compound, space group, system, theory, remark, result
W monomer on Ru(0001) with a quarter of the first-layer atoms replaced by Sb, -, -, RPBE, "not checked against measurements; the adatom is metastable, as it's lower once it enters or rearranges the surface; it may sink or react before it hops; the added element's arrangement is assumed", "lowest hopping diffusion barrier 1.296 eV; adatom–surface atom exchange barrier, Eex 0.983 eV"
gaseous TeH(NHtBu), -, name: (tert-butylamido)hydridotellurium, r2SCAN-D4//ωB97X-D3(BJ), not checked against measurements, IE_v 8.15 eV; adiabatic electron affinity (optimised anion fragmented but still loosely held together) 0.68 eV; anion VDE (anion is a weakly bound complex of fragments) 2.38 eV
2H-aluminum nitride, -, "Zr substitutional on Al neighboring a N monovacancy (ZrAl–VN), charge -1, spin 1/2, about Cs symmetry, nucleus: Zr with 4 N at 2.12 to 2.86 Å, part of the defect and with the most spin", DD-PBE0 on HSE06 geometries, "hardly checked against measurements for such a metal; the orbital term is left out, and may be large; the isotropic part lacks core polarization", Zr-91 spin-dipolar hyperfine constant A_dip (A∥ = A_iso + 2A_dip) -30.4 MHz
gaseous Ni(NMe2), -, name: (dimethylamido)nickel, G0W0@ωB97X-D3(BJ)//ωB97X-D3(BJ), not checked against measurements, "electron binding energy of occupied level 13, numbered downward from the highest with degenerate levels taken together 14.5 eV; electron binding energy of occupied level 14, numbered downward from the highest with degenerate levels taken together 14.8 eV; electron binding energy of occupied level 15, numbered downward from the highest with degenerate levels taken together 14.9 eV; electron binding energy of occupied level 16, numbered downward from the highest with degenerate levels taken together 15.3 eV; electron binding energy of occupied level 17, numbered downward from the highest with degenerate levels taken together 19.4 eV; electron binding energy of occupied level 18, numbered downward from the highest with degenerate levels taken together 22.3 eV"
cleavage of the Si(OH)-Si backbond by OH⁻ in water at a corner of the H-capped Si10 cage model of Si(111), -, "3 further explicit waters, etchant at 1 mol/L, associative path", B3LYP-D4/C-PCM, this method missed its lab check, Gibbs energy change at 25 °C on going from the structure at the foot of the ωB97M-V barrier to the one at its top 74.2 kJ mol⁻¹
zincblende indium phosphide, F-43m, "Mg substitutional on In neighboring a P monovacancy (MgIn–VP), charge +1, spin 1/2, about C3v symmetry, nucleus: In with 3 P at 2.52 Å, with the most spin, mean of 3 alike", DD-PBE0 on HSE06 geometries, this charge is never the stable one; the isotropic part lacks core polarization, A_iso(¹¹⁵In) 197 MHz; ¹¹⁵In dipolar hyperfine coupling T (A∥ = A_iso + 2T) 49.5 MHz
"a single B adatom on bare tetragonal W2N(001), of the β-Mo2N type", -, -, RPBE, "the same calculation in r2SCAN+rVV10 missed its lab check on barriers; the adatom is metastable, as it's lower once it enters or rearranges the surface; it may sink or react before it hops; the surface is metastable, as it has a lower form", lowest hopping diffusion barrier 2.253 eV
HfO2, Pca21, "Se on O's site, on the 4a site with 3 Hf + 1 O neighbours at a mean 2.21 Å, with the pure elements as reservoirs", HSE06, not checked against measurements, E_form at the VBM (q = +4) -0.15 eV
reaction AlH2(N(CH3)3)* → AlH2* + N(CH3)3* on Al/Cu-terminated θ-CuAl2(101), -, -, r2SCAN+rVV10//rev-vdW-DF2, the same calculation in rev-vdW-DF2 missed its lab check, "forward barrier Ea,fwd, referenced to the adsorbed reactant 0.87 eV"
monoclinic As2Se3, P21/c, "Cd on As's site, on the 4e site with 3 Se neighbours at a mean 2.42 Å", DD-RSH-CAM, this method missed its lab check, lowest stable defect charge state -1 e
clean (110) surface of InAs, -, "reaction NH3 → NH2* + H* (dissociative adsorption), 1.57 nm² cell", transition-state theory on rev-vdW-DF2//r2SCAN+rVV10, r2SCAN+rVV10 missed its lab check on barriers, log10 of the rate coefficient in s⁻¹ for crossing the barrier out of the adsorbed state at 400 °C -0.4
a-InGaZnO (In:Ga:Zn = 3:2:1), -, "O atom (bonded to 2 In and 2 Ga; 2.57 Å from the defect) at an O vacancy holding one H (charge -1; as H on metal; the missing O was bonded to 1 In, 2 Ga and 1 Zn; nearest metals Ga at 1.8 Å, Ga at 2.2 Å, In at 2.5 Å, Ga at 3.0 Å and Zn at 3.2 Å)", r2SCAN, "such values missed their lab check; a learned potential made the glass; it may ionize in a larger cell; metals trap two of the electrons, and in HSE06 such forms are almost never as stable as charge +1; includes a lasting rearrangement of the glass", C_Q (e²qQ/h) of ¹⁷O 3.37 MHz; EFG tensor asymmetry 0.47
SiMe4 adsorbed on amorphous Al2O3 with 7.2 F per nm², -, "coverage 0.90 per nm², intact", r2SCAN+rVV10, "one small patch, and a learned potential made the glass; the surface is metastable, as it has a lower form", d_min(C_ads-Al_surf) 2.61 Å; maximum change in Si–C bond length upon adsorption 0.027 Å
reaction AlH2(N(CH3)2)* → AlH2* + N(CH3)2* on Al-terminated D023-ZrAl3(110), -, -, harmonic transition-state theory on rev-vdW-DF2, this method missed its lab check on barriers, "log10(k1/s⁻¹), forward step, T = 200 °C 5.3; log10(k1/s⁻¹), forward step, T = 300 °C 6.7; log10(k1/s⁻¹), forward step, T = 400 °C 7.7; log10 of the reverse rate coefficient in s⁻¹ per surface site at 300 °C, for unit coverages of the reacting species 6.6; log10 of the reactive sticking coefficient at 300 °C 0.0"
non-crystalline HfO2 confined between the (001) faces of two Ti3AlC electrodes, -, O atom (bonded to 3 Hf at 2.03 to 2.29 Å; 3.3 Å from the defect's centre; 4.4 Å into the amorphous HfO2 from the electrode's outer plane) at interstitial O (1.8 Å into the amorphous HfO2 from the electrode's outer plane) in a stack, r2SCAN ΔSCF, atoms' shifts narrowly missed their lab check; one small model of the interface; the stack's own moments are left out, O 1s BE shift vs. the same atom without the defect 0.35 eV
amorphous SiO2 slab bearing 4.1 OH per square nanometer of surface, -, "band of the antisymmetric Si-C stretch of CH3 bonded to Si (mixed with the rock of CH3 bonded to Si; motion of the slab's own bonds; 2 modes per cell) at the reacting site after the step O-H* + SiMe3Cl → O-SiMe3* + HCl, 1.5 nm² cell", rev-vdW-DF2, "such values missed their lab check in r2SCAN+rVV10; one small patch, and a learned potential made the glass; the product may have lower forms; less sure, as it couples to atoms that were held", harmonic vibrational frequency (intensity-weighted average) 671 cm-1
RuTi, Pm-3m, "dissolved Sb, rich limits set by the pure elements or spontaneous vacancies, ignoring other compounds", PBEsol on r2SCAN geometries, the same calculation in r2SCAN missed its lab check; this route is in doubt, "Q (V_Ru mechanism, equilibrium, Ru-rich, from the most stable site) 9.13 eV; Q (V_Ru mechanism, equilibrium, Ti-rich, from the most stable site) 5.15 eV"
amorphous In-Zn oxide (In:Zn = 1:1), -, "O atom (bonded to 1 In and 2 Zn; 2.90 Å from the defect) at an O vacancy (charge +2; the missing O was bonded to 4 In; nearest metals In at 1.7 Å, In at 2.5 Å, In at 2.7 Å, In at 2.7 Å and Zn at 3.5 Å)", r2SCAN, such values missed their lab check; a learned potential made the glass; the structure isn't a minimum in HSE06, C_Q (e²qQ/h) of ¹⁷O 4.79 MHz; EFG tensor asymmetry 0.82
glassy InGaZnO4, -, "O atom (bonded to 2 In, 1 Ga and 1 Zn; 3.23 Å from the defect) at interstitial H (charge +1; as a hydroxyl; nearest metals Ga at 2.6 Å, In at 2.7 Å, In at 2.7 Å, Ga at 3.0 Å and Zn at 3.4 Å)", LAK on r2SCAN geometries, such values missed their lab check; a learned potential made the glass; includes a lasting rearrangement of the glass, C_Q (e²qQ/h) of ¹⁷O -2.56 MHz
silver, Fm-3m, "substitutional Sn (Ag site) at the 1/2⟨110⟩ dislocation of edge character, Burgers vector 1/2⟨110⟩, line along ⟨112⟩, glide plane (111), one defect per 9.9 Å of line", PBEsol, the same calculation in r2SCAN missed its lab check, "defect–dislocation binding energy, positive for attraction 0.15 eV"
4H-silicon carbide, -, "P substitutional on C neighboring O at an interstitial site (P_{C}–O_{i}), 4H polytype, charge 0, spin 1/2, on the quasi-cubic site of C, about C1 symmetry, nucleus: Si with 1 O at 1.62 Å and 3 C at 1.85 to 1.89 Å, with the most spin", PBEsol on HSE06 geometries, this charge is never the stable one; probably depends on the cell's size; sensitive to the k-mesh, atomic spin population (Voronoi partitioning) 0.116 electrons
Ge(100)-(2×1):F with one F per dimer atom, -, "etch step (*Ge)2(*GeF)GeF + HCl(g) → (*Ge)2GeClF + *GeHF (HCl breaking the Ge-Ge dimer bond), 1.28 nm² cell", transition-state theory on r2SCAN+rVV10, this method missed its lab check on barriers, log₁₀ of the barrier-crossing rate (s⁻¹ per free site) from the gas phase at 25 °C and 1 Torr -9.7; log₁₀ of the barrier-crossing rate (s⁻¹ per free site) from the gas phase at 250 °C and 1 Torr -4.1; log₁₀ of the barrier-crossing rate (s⁻¹ per free site) from the gas phase at 600 °C and 1 Torr -1.0; common logarithm of the rate coefficient in s⁻¹ for crossing the barrier from the adsorbed state at 25 °C -5.4; common logarithm of the rate coefficient in s⁻¹ for crossing the barrier from the adsorbed state at 250 °C 2.4; common logarithm of the rate coefficient in s⁻¹ for crossing the barrier from the adsorbed state at 600 °C 6.6
the gas-phase dissociative ionization e⁻ + Te(NH2)(NEt2) → Te(NH2) + NEt2⁺ (rearranged) + 2 e⁻, -, -, B2GP-PLYP-D3(BJ)//ωB97X-D3(BJ), not checked against measurements, thermochemical threshold at 0 K 6.91 eV
monoclinic ZrO2, P21/c, "Mg on Zr's site, net spin 1 μB at charge +1 and 0 μB at charge 0", HISS, "the same atoms are lower as another defect; the carrier changes its orbital on the way; the host also self-traps holes; from an extrapolated curve; such barriers missed their lab check, and real ones can be far lower", "ΔEb for hole capture, q = 0 (classical, from potential energy curves along the configuration coordinate) 0.02 eV"